Calculated properties

| Compound | Case | Functional | Remark | Fraction of the a-axis ionic permittivity due to the soft mode | Fractional soft-mode contribution to ε_ion along b |
|---|---|---|---|---|---|
| rutile modification of TiO2 | (111) film at 0% biaxial strain, space group I212121, the ideal rutile cell's axes a ≤ b | GGA-PBEsol | the same calculation in r2SCAN+rVV10 missed its lab check; its symmetry isn't settled; r2SCAN+rVV10 missed a lab check of how strain shifts anatase's soft mode; undoped rutile TiO2 comes out much too soft | 0.93 | 0.93 |